DFT results

## V5B12 (C2/m)
r2SCAN results
formation energy: -0.65 eV/atom

## Sc₃GeN (Pm3̄m, cubic)
r2SCAN results
formation energy: -1.28 eV/atom

## Bi2RuSbO6(SeO4)2 (P-31c)
r²SCAN+rVV10 results
formation energy: -1.06 eV/atom

## AlZr₄C₂ (P6₃/mmc, hexagonal)
r2SCAN results
formation energy: -0.73 eV/atom

## TlSe-type GaInSe₂ (I4/mcm, tetragonal)
r²SCAN+rVV10 results
formation energy: -0.58 eV/atom

## IrSiTe (P2₁/c, monoclinic)
r²SCAN+rVV10 results
formation energy: -0.55 eV/atom

## Ir2CuGe (Fm-3m)
PBEsol results
formation energy: -0.10 eV/atom

## CaGeSCl (P3̄m1, trigonal)
r2SCAN results
formation energy: -1.70 eV/atom

## Li₃SiTe₃ (P3̄, trigonal)
r²SCAN+rVV10 results
formation energy: -0.69 eV/atom

## Sc7Ga(AsO4)8 (Fmm2), no spin
r2SCAN results
formation energy: -2.34 eV/atom

## TlIr₂As₂ (I4/mmm, tetragonal)
r2SCAN results
formation energy: -0.25 eV/atom

## Zr₂BaAs (Cmcm, orthorhombic)
r2SCAN results
formation energy: -0.74 eV/atom